Simulation summary

compound & space group & case & measured & theory & remark & result \\
\hline
CrBi3Se6S2 & C2/m & - & - & vdW-DF2 & - & DOS near EF (about ±0.4 eV) 0.564 states/eV per atom; near-EF spin polarization 13.79 %; largest atomic spin magnetic moment 2.623 Bohr magnetons \\
GaAlBSb3 & Cm & - & - & HSE & - & cell parameter a 4.091 Å; b 5.912 Å; c lattice constant 7.159 Å; calculated density 5.240 g/cm3; average nearest-neighbor distance ⟨dNN⟩ 2.413 Å \\
ZnAl2SnN4 & P1 & - & - & r²SCAN+D3(BJ) & - & volume 12 Å³ per atom \\
CB4Cl6O & R3m & - & - & HSE06+D3 & doubtful: the result may have an error that comes from the set-up or the analysis & electron effective mass 2.53 mₑ \\
Kr & Fm-3m & - & Kr (solid, Fm-3m): band gap = 11.6 eV (single crystal) & HSEsol & - & theoretical minimum vertical band gap 8.616 eV \\
Fe3Co4Si & I4/mmm & - & - & GGA-PBEsol & - & net magnetization 1.7 Bohr magnetons per atom \\
NdIr2Cd & Pmma & - & - & MACE-MPA-0 (machine-learned potential) & - & shear modulus (VRH average) 35.62 GPa; aggregate Young's modulus Y (VRH) 95.11 GPa; Poisson's ratio from the Hill-averaged bulk and shear moduli 0.335; aggregate compressional wave velocity VP 3.411 km/s; transverse elastic wave velocity in the polycrystal 1.700 km/s; Debye characteristic temperature from elastic data 203.9 K \\
Ti4NbCo5 & P4/mmm & -1.6% biaxial strain in the (100) plane & - & GGA-PBEsol & - & c lattice constant 15.21 Å; calculated density 7.606 g/cm3; average nearest-neighbor distance ⟨dNN⟩ 2.509 Å; shortest Ti nearest-neighbour distance 2.439 Å; largest Ti–ligand distance in the first coordination shell 2.529 Å; εzz (z normal to the (100) plane) 2.302 % \\
Cs4ZnCdSb2H2 & Pm & - & - & HSE & - & theoretical bandgap energy 1.9 eV \\
Co3Rh2PtNi2 & Cm & - & - & r²SCAN & - & net magnetization 1.2 Bohr magnetons per atom \\
AuAg2Sn4 & C2/m & - & - & r²SCAN & - & K0 69 GPa \\
AlSiSb & P3m1 & +1.5% biaxial strain in the (11-20) plane & - & HSE & - & theoretical minimum vertical band gap 0.467 eV \\
Ag2TiWO6 & R3 & - & - & GGA-PBEsol & - & hole effective mass (harmonic mean over directions) 1.858 mₑ \\
ZrGeO4 & P4/nbm & +2% biaxial strain in the (001) plane, other dimensions held & - & r²SCAN & - & elastic strain energy 13.31 meV/atom; average in-plane normal stress (+ tensile, − compressive) 9.876 GPa \\
HgZn3Se2Te2 & Pmm2 & - & - & PET-OMat-S+D3(BJ) (machine-learned potential) & - & lowest ω_opt(Γ) (< 0 if imaginary) 21.14 cm-1 \\
ScHfTaO6 & P-31c & - & - & ωB97X & - & theoretical minimum vertical band gap 10.64 eV \\